Calculated properties

At the PET-MAD-S 1.6 (machine-learned potential) level, CrB-type YSi (+0.75% shear deformation between [001] and [010]) shows a strain energy of 0.174 meV/atom and a shear stress component of 0.357 GPa.
According to r2SCAN meta-GGA, Ag6Ge2O7 (P21) (under uniaxial strain of +2% in the [001] direction) has a strain energy of 0.437 meV/atom and a uniaxial stress (tension positive) of 0.480 GPa.
According to DFT (PBEsol), Hg4SSeTe2 (I-4) ((100)-plane biaxial strain: +0.8%) has a strain energy of 0.388 meV/atom and a mean biaxial stress (tension positive) of 0.295 GPa.
At the SevenNet-0 (machine-learned potential) level, Sc3AsSeS (Imm2) (-1.5% biaxial strain in the (001) plane, other dimensions held) shows a strain energy of 5.236 meV/atom and a mean biaxial stress (tension positive) of -2.944 GPa.
At the MACE-MPA-0 (machine-learned potential) level, Fe2Ru9Cu (P4/mmm) ((001)-plane biaxial strain: -0.75%) shows a strain energy of 1.821 meV/atom and a mean biaxial stress (tension positive) of -2.945 GPa.
At the PET-MAD-S 1.6 (machine-learned potential) level, TiNb3CN3 (R3m) (-4.5% (10-10) biaxial strain, out-of-plane dimension fixed) shows a strain energy of 87.54 meV/atom and a mean biaxial stress (tension positive) of -32.90 GPa.
According to DFT (PBEsol), Sn6Ge5Si5 (P3m1) ((0001)-plane biaxial strain: +2%) has a strain energy of 8.617 meV/atom and a mean biaxial stress (tension positive) of 2.665 GPa.
According to vdW-DF-cx, BaCuO2 (Cmmm) (under uniaxial strain of +1.6% in the [010] direction) has a strain energy of 2.378 meV/atom and a uniaxial stress (tension positive) of 3.340 GPa.
According to DFT (PBEsol), NaTiSe4 (P21/c) ((010)-plane biaxial strain: +3%) has a strain energy of 7.045 meV/atom and a mean biaxial stress (tension positive) of 1.548 GPa.
At the r2SCAN meta-GGA level, wurtzite-stannite Ag2HgSnSe4 (under uniaxial strain of +1% in the [010] direction) shows a strain energy of 0.295 meV/atom and a uniaxial stress (tension positive) of 0.352 GPa.
According to MACE-MPA-0 (machine-learned potential), Rh5Ge (C2/m) ((001)-plane biaxial strain: -3%) has a strain energy of 42.81 meV/atom and a mean biaxial stress (tension positive) of -17.79 GPa.
According to r2SCAN+D3(BJ), V2Se3 (C2/m) (under uniaxial strain of -1.6% in the [010] direction) has a strain energy of 2.873 meV/atom and a uniaxial stress (tension positive) of -2.959 GPa.